Simulation summary

Q: What does r2SCAN meta-GGA give for CuAl2Cr3S8 (R3m, #160)?
A: The average net Bader charge per Cu atom is 0.58 e, the average net Bader charge per Al atom is 2.35 e, the average net Bader charge per Cr atom is 1.41 e and the average net Bader charge per S atom is -1.19 e.

Q: What does r2SCAN meta-GGA give for LaZn4Si3 (P4/mmm, #123)?
A: The average net Bader charge per La atom is 1.51 e, the average net Bader charge per Zn atom is 0.11 e and the average net Bader charge per Si atom is -0.65 e.

Q: What does r2SCAN meta-GGA give for α-zirconium oxyphosphate (C2/m, #12)?
A: The average net Bader charge per Zr atom is 2.78 e, the average net Bader charge per P atom is 3.91 e and the average net Bader charge per O atom is -1.49 e.

Task: estimate the r2SCAN meta-GGA result for TiPd14Cu (P4/mmm).
Answer: average net Bader charge per Ti atom 1.62 e, average net Bader charge per Pd atom -0.14 e and average net Bader charge per Cu atom 0.32 e

Q: What does r2SCAN meta-GGA give for ScNbZn4 (F-43m, #216)?
A: The average net Bader charge per Sc atom is 1.46 e, the average net Bader charge per Nb atom is 0.45 e and the average net Bader charge per Zn atom is -0.48 e.

Task: estimate the r2SCAN meta-GGA result for Ca4MgNb3N8 (R-3m, #166).
Answer: average net Bader charge per Ca atom 1.40 e, average net Bader charge per Mg atom 1.72 e, average net Bader charge per Nb atom 2.33 e and average net Bader charge per N atom -1.79 e

Task: estimate the r2SCAN meta-GGA result for Ti2Ir2Au (P4/mbm, #127).
Answer: average net Bader charge per Ti atom 1.57 e, average net Bader charge per Ir atom -1.33 e and average net Bader charge per Au atom -0.47 e

Task: estimate the r2SCAN+U result for Ba2CrSnO6 (I4/mmm).
Answer: average net Bader charge per Ba atom 1.58 e, average net Bader charge per Cr atom 2.10 e, average net Bader charge per Sn atom 2.55 e and average net Bader charge per O atom -1.30 e

Q: What does r2SCAN meta-GGA give for TmTc2 (P63/mmc)?
A: The average net Bader charge per Tm atom is 1.47 e and the average net Bader charge per Tc atom is -0.74 e.

Q: What does r2SCAN meta-GGA give for CrCoB3 (Cmcm, #63)?
A: The average net Bader charge per Cr atom is 1.13 e, the average net Bader charge per Co atom is 0.26 e and the average net Bader charge per B atom is -0.46 e.

Task: estimate the r2SCAN+rVV10 result for CrTi2Te6 (C2/m, #12).
Answer: average net Bader charge per Cr atom 0.97 e, average net Bader charge per Ti atom 1.48 e and average net Bader charge per Te atom -0.66 e

Task: estimate the r2SCAN meta-GGA result for RbLi2F3 (I4/mmm, #139).
Answer: average net Bader charge per Rb atom 0.88 e, average net Bader charge per Li atom 0.91 e and average net Bader charge per F atom -0.90 e

Task: estimate the r2SCAN meta-GGA result for Zr2FeAg (P4/mmm, #123).
Answer: average net Bader charge per Zr atom 1.23 e, average net Bader charge per Fe atom -1.32 e and average net Bader charge per Ag atom -1.15 e

Q: What does r2SCAN+rVV10 give for C32H40N2O4 (P1, #1)?
A: The average net Bader charge per C atom is 0.11 e, the average net Bader charge per H atom is 0.07 e, the average net Bader charge per O atom is -1.24 e and the average net Bader charge per N atom is -0.84 e.

Task: estimate the r2SCAN meta-GGA result for SrErCuS3 (Cmcm, #63).
Answer: average net Bader charge per Sr atom 1.56 e, average net Bader charge per Er atom 1.94 e, average net Bader charge per Cu atom 0.39 e and average net Bader charge per S atom -1.30 e

Task: estimate the r2SCAN meta-GGA result for SrCaZn2Ga2 (P-3m1, #164).
Answer: average net Bader charge per Sr atom 1.37 e, average net Bader charge per Ca atom 1.32 e, average net Bader charge per Zn atom -0.52 e and average net Bader charge per Ga atom -0.82 e

Task: estimate the r2SCAN meta-GGA result for Sc3PdIn3Ge2 (P-62m).
Answer: average net Bader charge per Sc atom 1.50 e, average net Bader charge per Pd atom -1.29 e, average net Bader charge per In atom -0.07 e and average net Bader charge per Ge atom -1.51 e

Task: estimate the r2SCAN meta-GGA result for PdSn5As4 (I4/mmm, #139).
Answer: average net Bader charge per Pd atom -0.63 e, average net Bader charge per Sn atom 0.72 e and average net Bader charge per As atom -0.74 e

Task: estimate the r2SCAN meta-GGA result for Sc5NiRh4 (P4/mmm, #123).
Answer: average net Bader charge per Sc atom 1.56 e, average net Bader charge per Ni atom -1.42 e and average net Bader charge per Rh atom -1.59 e

Task: estimate the r2SCAN+rVV10 result for C14H11NO3S (P-1).
Answer: average net Bader charge per C atom 0.20 e, average net Bader charge per H atom 0.17 e, average net Bader charge per O atom -1.20 e, average net Bader charge per N atom -1.36 e and average net Bader charge per S atom 0.33 e

Q: What does r2SCAN meta-GGA give for KNiAu3(CN)6 (P312, #149)?
A: The average net Bader charge per K atom is 0.89 e, the average net Bader charge per Ni atom is 1.40 e, the average net Bader charge per Au atom is 0.34 e, the average net Bader charge per C atom is 0.89 e and the average net Bader charge per N atom is -1.44 e.

Q: What does r2SCAN meta-GGA give for BaNi4In6 (I-42m)?
A: The average net Bader charge per Ba atom is 1.07 e, the average net Bader charge per Ni atom is -0.50 e and the average net Bader charge per In atom is 0.15 e.

Q: What does r2SCAN+rVV10 give for Tl2PbTe2 (R-3m)?
A: The average net Bader charge per Tl atom is 0.35 e, the average net Bader charge per Pb atom is 0.77 e and the average net Bader charge per Te atom is -0.73 e.

Task: estimate the r2SCAN meta-GGA result for La3Pd8Ga3 (C2/m).
Answer: average net Bader charge per La atom 1.59 e, average net Bader charge per Pd atom -0.70 e and average net Bader charge per Ga atom 0.29 e